First-principles data

| compound | space group | functional | remark | theoretical band gap [eV] |
|---|---|---|---|---|
| barium platinum fluoride BaPtF$_{4}$ | I4/mcm | hybrid DFT (HSE06) | - | 4.24 |
| DyBi$_{2}$O$_{4}$Cl | P4/mmm | DFT (r2SCAN) | 4f levels left out | 1.86 |
| magnesium mercury zinc selenide Mg$_{2}$HgZn$_{2}$Se$_{5}$ | I-4m2 | hybrid DFT (HSE06) | - | 1.92 |
| Rb2PdTe | Cmcm | hybrid DFT (HSE06) | - | 1.67 |
| Li2ScMgSnSb | R3m | hybrid DFT (HSE06) | - | 1.32 |
| Ba2PbGe2 | P4/mbm | DFT (r2SCAN) | - | 0.00 |
| potassium gallium vanadium oxide K$_{2}$GaVO$_{4}$ | Pbca | r2SCAN+U | - | 1.14 |
| SrAc$_{2}$H$_{4}$S$_{2}$ | I4/mmm | hybrid DFT (HSE06) | - | 2.24 |